Computed values

At the r2SCAN level, CsTlHfF<sub>6</sub> (P-3) shows a formation energy of -3.43 eV per atom.
According to HSE06, Zr<sub>3</sub>Ru<sub>4</sub>SnTe<sub>2</sub> (P3m1) has a theoretical minimum vertical gap between the valence and conduction bands of 1.31 eV.
At the PBE level, ErCuGe (P63mc) shows a formation energy of -0.68 eV per atom.
At the r2SCAN+rVV10 level, Te<sub>6</sub>BrCl<sub>2</sub> (Cm) shows a ρ<sub>calc</sub> of 5.22 g/cm3, a decomposition energy (negative if stable) of 18 meV/atom and a cohesive energy E<sub>c</sub> of 2.40 eV per atom.
According to r2SCAN, Sr<sub>3</sub>Fe<sub>2</sub>RuO<sub>8</sub> (P4/mmm) has a magnetic moment per atom of 0.00 μ_B/atom.
At the HSE06 level, Na<sub>4</sub>Si<sub>5</sub>N<sub>8</sub> (C2) shows a cell volume per atom of 10.9 A^3/atom.
According to r2SCAN, TiTa2Be2 (P4/mbm) (no spin) has a cell volume per atom of 13.9 A^3/atom.
At the r2SCAN level, CsAgF<sub>3</sub> (Pm-3m) shows a ρ<sub>calc</sub> of 5.73 g/cm3, a decomposition energy (negative if stable) of 10 meV/atom, a cohesive energy E<sub>c</sub> of 3.31 eV per atom and a N(E<sub>F</sub>) of 0.29 per eV per atom.
According to r2SCAN+rVV10, rocksaline MgWN<sub>2</sub> has a magnetic moment per atom of 0.00 μ_B/atom.
According to r2SCAN+rVV10, Rb<sub>2</sub>Pd<sub>3</sub>S<sub>4</sub> (Fmmm) has a cell volume per atom of 24.1 A^3/atom.
At the r2SCAN level, MnVMoO<sub>6</sub> (Pc) shows a magnetic moment per atom of 0.67 μ_B/atom.
At the HSE06 level, barite (BaSO<sub>4</sub>) shows a magnetic moment per atom of 0.00 μ_B/atom.